Task: estimate the r²SCAN+rVV10 result for GaInS2 (space group P2_1/m, No. 11).
Answer: theoretical density 4.32 g cm⁻³, energy above the convex hull of competing phases 27 meV atom⁻¹ and cohesion energy 3.67 eV per atom

Q: What does PBEsol give for Rh2CaP2 (space group I4/mmm, No. 139)?
A: The theoretical density is 6.69 g cm⁻³ and the N(E_F) is 0.65 per eV per atom.